| compound | symmetry | method | remark | speed of sound (longitudinal, polycrystalline) [km/s] | v$_{t}$ (polycrystal) [km/s] | Debye temperature (elastic) [K] |
|---|---|---|---|---|---|---|
| L12 niobium trialuminide | - | PET-OMAD-S (machine-learned potential) | - | 6.018 | 3.014 | 403.4 |
| AgCa$_{2}$In$_{4}$Pt | No. 38 | DFT (PBEsol) | - | 3.744 | 2.009 | 235.9 |
| BaSr3Pd | Pm-3m | PET-OMAD-S (machine-learned potential) | - | 3.057 | 1.773 | 166.2 |
| AuGaLiSc | No. 216 | PET-OMat-S (machine-learned potential) | - | 4.319 | 2.356 | 306.6 |
| Ta2Nb2CN | Pm | DFT (PBEsol) | - | 6.132 | 3.388 | 471.8 |
| AlBa$_{2}$Ga$_{3}$O$_{8}$ | No. 1 | hybrid DFT (HSE06) | - | 5.019 | 2.640 | 351.5 |
| Ag$_{3}$HfTi$_{2}$Zr$_{6}$ | No. 65 | DFT (PBEsol) | - | 4.630 | 2.360 | 291.1 |
| Ga5P3As2 | Cm | DFT (PBEsol) | - | 5.553 | 3.242 | 387.6 |
| As$_{4}$TiV$_{3}$Zr$_{4}$ | No. 12 | DFT (PBEsol) | - | 6.120 | 3.342 | 436.6 |
| NbW3 | Fm-3m | PET-OMAD-S (machine-learned potential) | - | 4.835 | 2.432 | 321.6 |
| Ir$_{7}$Mn | No. 225 | hybrid DFT (HSE06) | not the ground state; doubtful | 5.448 | 3.154 | 431.6 |
| Cd$_{2}$SeTe$_{5}$Zn$_{4}$ | No. 8 | DFT (PBEsol) | - | 3.601 | 1.860 | 202.0 |
| Cu$_{2}$Ga$_{2}$S$_{3}$Se | No. 5 | DFT (PBEsol) | - | 5.221 | 2.740 | 341.8 |
| MgPdSn | No. 216 | PET-OMAD-S (machine-learned potential) | - | 4.081 | 1.841 | 225.5 |
| In$_{2}$Mg$_{2}$Se$_{6}$Zn | No. 1 | DFT (r2SCAN) | - | 3.611 | 1.959 | 215.9 |
| Co$_{4}$Si$_{4}$TiZr$_{3}$ | No. 107 | DFT (PBEsol) | - | 6.902 | 3.934 | 536.8 |
| InGaAl4N5As | Cm | DFT (PBEsol) | - | 7.075 | 3.739 | 529.8 |
| Hf$_{2}$Li$_{3}$Se$_{6}$Zr | No. 162 | hybrid DFT (HSE06) | - | 4.070 | 2.432 | 296.6 |
| Br$_{6}$CsPb$_{2}$Rb | No. 31 | DFT (PBEsol) | - | 2.208 | 1.185 | 119.6 |
| AgBaBiSr | No. 216 | PET-OMAD-S (machine-learned potential) | - | 2.852 | 1.608 | 165.3 |
| Ba$_{3}$S$_{2}$Se$_{4}$Sr$_{3}$ | No. 5 | HISS | - | 4.238 | 2.467 | 255.9 |
| TaIrCo4 | F-43m | PET-OMat-S (machine-learned potential) | - | 4.808 | 2.564 | 368.8 |
| Zr3InB | Pm-3m | PET-MAD-S 1.6 (machine-learned potential) | - | 5.588 | 3.133 | 380.3 |
| BaSr2CaSe3S | Pm | DFT (PBEsol) | - | 4.397 | 2.555 | 273.8 |